DFT results

compound  symmetry  method  result
C18H30Ni2O24Zn  C2, no. 5  r2SCAN+U+rVV10  electron density of states mass 15 m_e; effective density of conduction states at 300 K 1.5e+21 per cm³; distance to the next conduction band of its spin 0.00 eV; distance to the conduction bottom of the other spin 0.00 eV; hole mass 36 m_e; hole density of states mass 11 m_e
cesium potassium chloride (Cs5K3Cl8)  R-3m, no. 166  r2SCAN+rVV10  electron density of states mass 0.44 m_e; effective density of conduction states at 300 K 7.3e+18 per cm³; distance to the next conduction band 0.31 eV; hole mass 2.2 m_e; hole density of states mass 14 m_e; effective density of valence states at 300 K 1.3e+21 per cm³
Co5Mg4Te3O18  C2/c, no. 15  r2SCAN+U  electron density of states mass 0.41 m_e; effective density of conduction states at 300 K 6.5e+18 per cm³; distance to the next conduction band of its spin 0.84 eV; hole mass 13 m_e; hole density of states mass 9.7 m_e; effective density of valence states at 300 K 7.6e+20 per cm³
Cs2Se5  C2/m  r2SCAN+rVV10  electron density of states mass 0.59 m_e; effective density of conduction states at 300 K 1.1e+19 per cm³; distance to the next conduction band 0.70 eV; hole mass 0.69 m_e; hole density of states mass 1.3 m_e; effective density of valence states at 300 K 3.7e+19 per cm³
NH4NO3  P-421m  r2SCAN+rVV10  electron density of states mass 3.6 m_e; effective density of conduction states at 300 K 1.7e+20 per cm³; distance to the next conduction band 0.00 eV; hole mass 6.3 m_e; hole density of states mass 15 m_e; effective density of valence states at 300 K 1.4e+21 per cm³
Sr2Se3O8  P-1, no. 2  DFT-r2SCAN  electron density of states mass 5.1 m_e; effective density of conduction states at 300 K 2.9e+20 per cm³; distance to the next conduction band 0.49 eV; hole mass 10 m_e; hole density of states mass 11 m_e; effective density of valence states at 300 K 8.9e+20 per cm³
francium potassium cobalt oxide (FrK2CoO2)  I4/mmm, no. 139  DFT-r2SCAN  electron density of states mass 3.0 m_e; effective density of conduction states at 300 K 1.3e+20 per cm³; distance to the next conduction band of its spin 0.51 eV; hole mass 8.7 m_e; hole density of states mass 15 m_e; effective density of valence states at 300 K 1.4e+21 per cm³
C10H12Br4CuN2  C2/c, no. 15  r2SCAN+rVV10  electron density of states mass 11 m_e; effective density of conduction states at 300 K 8.5e+20 per cm³; distance to the next conduction band of its spin 0.00 eV; distance to the conduction bottom of the other spin 1.75 eV; hole mass 3.1 m_e; hole density of states mass 2.3 m_e